{"formula": "Ca9Nb7O24", "sg": "R-3", "xc": "PBEsol", "volume per atom [Å³/atom]": 12.4}
{"formula": "Y2C3Sb", "sg": "C2/m", "case": "no spin", "xc": "r2SCAN+rVV10", "volume per atom [Å³/atom]": 19.1}
{"formula": "Cu2SnPS4F", "sg": "P21", "xc": "r2SCAN+rVV10", "volume per atom [Å³/atom]": 18.6}
{"formula": "Ni4PdPt", "sg": "Pmm2", "xc": "r2SCAN", "volume per atom [Å³/atom]": 12.2}
{"formula": "GaTiAsO6", "sg": "P321", "xc": "r2SCAN+rVV10", "volume per atom [Å³/atom]": 9.7}
{"formula": "SrAlO(AsO4)", "sg": "C2/c", "xc": "r2SCAN+rVV10", "volume per atom [Å³/atom]": 11.9}
{"formula": "LaInTe2", "sg": "I41/amd", "xc": "rev-vdW-DF2", "volume per atom [Å³/atom]": 35.7}
{"formula": "CaZrSe3", "sg": "Cmcm", "xc": "r2SCAN", "volume per atom [Å³/atom]": 24.7}
{"formula": "Co2Sn2Ge", "sg": "P-3m1", "xc": "r2SCAN", "volume per atom [Å³/atom]": 16.1}
{"formula": "RbK2LiGe2Si2", "sg": "Pnma", "xc": "r2SCAN", "volume per atom [Å³/atom]": 29.8}
{"formula": "In2MoO3", "sg": "P3", "xc": "r2SCAN", "volume per atom [Å³/atom]": 17.9}
{"formula": "WRh", "sg": "Pmma", "case": "no spin", "xc": "r2SCAN", "volume per atom [Å³/atom]": 14.6}
{"formula": "ordered Ba1.5Sr0.5ZrReO6", "sg": "Pn-3m", "xc": "r2SCAN", "volume per atom [Å³/atom]": 13.9}
{"formula": "Pd3S", "sg": "Cmcm", "xc": "r2SCAN", "volume per atom [Å³/atom]": 15.8}
{"formula": "ZrSnW2N6", "sg": "C2/c", "xc": "r2SCAN+rVV10", "volume per atom [Å³/atom]": 14.7}
{"formula": "TbFeC", "sg": "P42/mmc", "xc": "r2SCAN", "volume per atom [Å³/atom]": 16.1}